Compound	Symmetry	Method	V/N [Å^3/atom]
Ca6Pd2Ge	P-62m	r²SCAN	27.6